Computed values

| compound | case | functional | remark | highest harmonic wavenumber of H [cm-1] | Bader charge of H [e] |
|---|---|---|---|---|---|
| interstitial H in amorphous In-Sn oxide (In:Sn = 1:1) | charge -1, with H bonded to Sn at 1.75 Å, In at 2.07 Å, and 2.23 Å from the nearest O | DFT-r2SCAN | a learned potential made the glass; this method's wavenumbers just missed their lab check | 1763 | -0.40 |
| an O vacancy holding one H in amorphous In-W-Zn oxide (In:W:Zn = 3:1:2) | charge -1, with H bonded to W at 1.75 Å, In at 2.26 Å, In at 2.30 Å, In at 2.40 Å, and 2.34 Å from the nearest O | DFT-r2SCAN | a learned potential made the glass; this method's wavenumbers just missed their lab check | 1746 | -0.45 |